Simulation summary

According to r2SCAN+rVV10 on r2SCAN geometries, an extra Sb atom in methyl-doped organosilicate glass (SiCOH) at one CH3 to three Si (mean over cells' lowest sites) (remark: not checked against measurements; the glass is a bond-switching model) has a transition level above valence band (+2/+1) of 0.59 eV, a transition level above valence band (+1/0) of 2.45 eV and a transition level above valence band (0/-1) of 4.84 eV.

According to DFT-HSE06, Mg on Al's site in alpha-Al2O3 in R-3c (net spin 1 μB at charge 0 and 0 μB at charge -1) has a transition level above valence band (0/-1) of 0.69 eV and a transition level below conduction band (0/-1) of 7.42 eV. In experiments on Al2O3 (sapphire, R-3c), the defect level above the valence band is 0.7 eV (single crystal, for Mg, 220 to 300 K, acceptor, thermal energy to free trapped hole, compensated crystals after UV excitation, thermal recombination kinetics).